1. α-gallium nitride, Ru at the Ga position, charge +2, spin 1/2, about Cs symmetry, nucleus: Ga with 4 N at 1.92 to 2.02 Å, 3.24 Å from the atom with the most spin, mean of 2 alike: r²SCAN on HSE06 geometries (remark: the isotropic part lacks core polarization; in a test radical the isotropic part was over 25% off the all-electron value) isotropic hf interaction constant a of ⁶⁹Ga 5.99 MHz, anisotropic part (A∥ − a_iso)/2 of the ⁶⁹Ga hyperfine interaction 1.87 MHz